Computed values

BaCu2S2 (C2/m) was studied in r2SCAN+rVV10, where its formation energy per atom equals -1.07 eV/atom.
LiBiTe2 (R-3m) was studied in r2SCAN+rVV10, where its net spin moment equals 0.00 μB per atom.
SiI2 (P-3m1) was studied in rev-vdW-DF2, where its formation energy per atom equals -0.09 eV/atom.
Ba2MnTcO6 (P-6m2) was studied in r2SCAN+U, where its ρ equals 6.54 g cm⁻³ and its energy above the convex hull of competing phases equals 13 meV per atom.
RbTaS3 (Pna21) was studied in HSE06 hybrid DFT, where its theoretical E_g^dir equals 2.03 eV.
Mg2P2O7·2H2O (Imm2) was studied in HSE06 hybrid DFT, where its theoretical E_g^dir equals 7.56 eV.
Within r2SCAN meta-GGA, BaAg2Hg2S4 (P4/nbm) is found to have a formation energy per atom of -0.70 eV/atom.
Mn2NiZnSb (P-6m2) was studied in r2SCAN meta-GGA, where its net spin moment equals 1.59 μB per atom.
Th2Zn17-type Y2Fe17 (transition: Curie) was studied in r2SCAN disordered spins, where its T_C^MFA (disordered spins) equals 2304 K.
Hg2PtBr6 (P-1) was studied in HSE06 hybrid DFT, where its theoretical E_g^dir equals 2.05 eV.
EuAlTeO6 (P312) was studied in PBEsol with Hubbard-I f levels, where its theoretical electronic gap E_g in the Hubbard-I treatment, where it is closed or a 4f state defines it equals 3.3 eV.
Within r2SCAN+U, HoCrTeO6 (P-31c) (remark: 4f moments left out) is found to have a net spin moment of 0.00 μB per atom.